formula & symmetry & system & functional & remark & result \\
\hline
LaGaAs2 & Pnma & - & HSE06 & - & total magnetic moment per atom 0.00 Bohr magnetons per atom \\
tetragonal Mg4CdTe5 & I-4, no. 82 & (120) face & r²SCAN+rVV10 & - & ionization energy 5.98 eV \\
trigonal Zr36Cd18N19 & P3m1, no. 156 & - & r2SCAN & - & total magnetic moment per atom 0.00 Bohr magnetons per atom \\
Ag3GeO4 & P-43n & - & r2SCAN & - & largest atomic magnetic moment 0.16 Bohr magnetons; magnetization 0.11 T; absolute spin polarisation at the Fermi level 79 %; min(E_non-FM) − EFM 10 meV per magnetic atom \\
orthorhombic CsKMo3O10 & Pnma, no. 62 & - & a learned potential, on slabs that it relaxed and DFT didn't & - & average surface energy of the equilibrium crystal shape from slabs relaxed with a machine-learned potential rather than DFT 0.31 J/m2; area fraction of the dominant facet family in the Wulff shape (MLIP-relaxed slabs, no DFT relaxation) 50 %; flatness of the Wulff polyhedron based on surface slabs relaxed only with a machine-learned force field 1.09; equilibrium crystal shape (ECS) elongation from MLFF-relaxed slabs without DFT relaxation 1.77; Wulff shape sphericity (MLIP-relaxed slabs, no DFT relaxation) 0.88 \\
tetragonal Y3Si2N & P4/mbm, no. 127 & - & r2SCAN & - & calculated density 4.71 g/cm3; decomposition energy (negative if stable) 148 meV atom⁻¹; cohesive energy (E_coh) 5.52 eV atom⁻¹; DOS at EF 0.22 per eV per atom \\
Sr3Hg12TeS14 & C2 & - & r²SCAN+rVV10 & - & V/N 25.6 Å^3/atom \\
rhombohedral TaAl2B4 & R-3m, no. 166 & - & r2SCAN & - & V/N 10.0 Å^3/atom \\
IrF3 & Im-3 & (211) surface & r²SCAN+rVV10 & - & ionization energy 7.34 eV \\
rhombohedral Ge3Ir2S3 & R-3, no. 148 & (10-11) face & r2SCAN & may be polar & surface energy σ 1.19 J/m2 \\
orthorhombic Li4Mg5Ta2O12 & F222, no. 22 & - & r2SCAN & - & shear modulus of elasticity 100 GPa; elastic modulus 242 GPa \\
rhombohedral HfZnAsN & R-3m, no. 166 & - & a learned potential, on a structure that the potential relaxed and DFT didn't & - & equilibrium volume V0 from ML force field relaxation only (no DFT relaxation) 15.65 Å^3/atom; MLIP formation energy (MLIP-relaxed structure, no DFT relaxation) -0.952 eV atom⁻¹; MLP-predicted formation energy with respect to competing phases for a structure relaxed by the MLP only, without DFT 106 meV atom⁻¹ \\
Dy3NiPd & C2/m & - & r2SCAN & - & calculated density 9.39 g/cm3; decomposition energy (negative if stable) -1 meV atom⁻¹; DOS at EF 0.67 per eV per atom \\
rhombohedral In3P6N13 & R3m, no. 160 & - & r2SCAN & - & calculated density 4.21 g/cm3; decomposition energy (negative if stable) -16 meV atom⁻¹; cohesive energy (E_coh) 4.55 eV atom⁻¹ \\
Al2SiO4F2 & Pnma & (010) surface & r2SCAN & - & surface energy σ 1.10 J/m2 \\
monoclinic Ca11Al14O32 & C2, no. 5 & Cu_i & r2SCAN & may include the filling of a band & binding energy of a single interstitial Cu atom -2.25 eV \\
Th2NiPtSn2 & P-4m2 & - & HSE06 & - & theoretical minimum direct band gap 0.62 eV; theoretical SOC-corrected band gap 0.29 eV \\
La8(CN2)3N6 & P-31m & - & HSE06 & - & calculated density 5.18 g/cm3; decomposition energy (negative if stable) 29 meV atom⁻¹ \\
triclinic YFe2O5 & P-1, no. 2 & - & r²SCAN+U & - & O vacancy formation energy E_vac at the surface -0.11 eV \\
tetragonal LiZn8Al21Te40 & P-4, no. 81 & - & the study of doping limits (r²SCAN, against HSE06's band edges) & - & p-type Fermi-level pinning energy above the valence-band maximum 0.91 eV; n-type doping limit below the CBM 0.99 eV; minimum of the electron and hole doping limits 0.91 eV \\
cubic LiVIr2 & Fm-3m, no. 225 & - & r²SCAN+rVV10 & - & E_f -0.53 eV atom⁻¹ \\
rhombohedral Y4Sc3S8 & R-3m, no. 166 & - & r2SCAN & - & total magnetic moment per atom 0.00 Bohr magnetons per atom \\
trigonal Ti9In4C6 & P3m1, no. 156 & - & r2SCAN & - & theoretical E_gap 0.00 eV \\
Ca2HgGa & P21/m & - & r2SCAN & - & shear modulus of elasticity 21 GPa; elastic modulus 53 GPa \\